1. Sn(PO4)F in C2/c, No. 15: HSE06 calculated minimum direct energy gap 5.05 eV, calculated SOC-corrected band gap 5.05 eV
2. La15TcO16Se4S8 in Pm, No. 6, (023) surface plane: r2SCAN (remark: may be polar) surface formation energy 0.74 J/m2
3. CdNiIn6V8O32 in P2/m, No. 10: r2SCAN+U G 46 GPa, Young's modulus 117 GPa
4. FeNiSn in F-43m, No. 216: r2SCAN bulk modulus B 125 GPa
5. BaLuCdPSe2 in Cmcm, No. 63: r2SCAN+rVV10 E_f -1.60 eV atom⁻¹
6. ZnAl2GeAs4 in P-42m, No. 111: r2SCAN bulk modulus B 72 GPa
7. CsSc2PaS4 in R-3m: PBEsol theoretical density 5.68 g/cm3, signed distance to the hull of all other phases (positive above) 21 meV/atom, electronic density of states at the Fermi level N(EF) 0.45 per eV per atom
8. Rb4Ba4TiNb2WO15(O2) in P1: r2SCAN cell volume per atom 18.3 A^3/atom
9. LiAl2O2N in Pmc2_1, No. 26: r2SCAN+rVV10 G 77 GPa, Young's modulus 193 GPa
10. Au2ScInO4 in P-3m1: the study of doping limits (r2SCAN, against HSE06's band edges) p-type pinning energy relative to the VBM -0.82 eV, E_CBM − E_pin for n-type doping 0.25 eV
11. CaSnF6 in R-3, No. 148: r2SCAN+rVV10 cell volume per atom 15.0 A^3/atom
12. Hf3N4 in C2/m, interstitial He: r2SCAN binding energy of an extra helium atom to the host lattice -0.71 eV, ΔV_rel(He_i) 1.8 Å^3, change in total magnetization of the cell upon insertion of one He atom 0.00 Bohr magnetons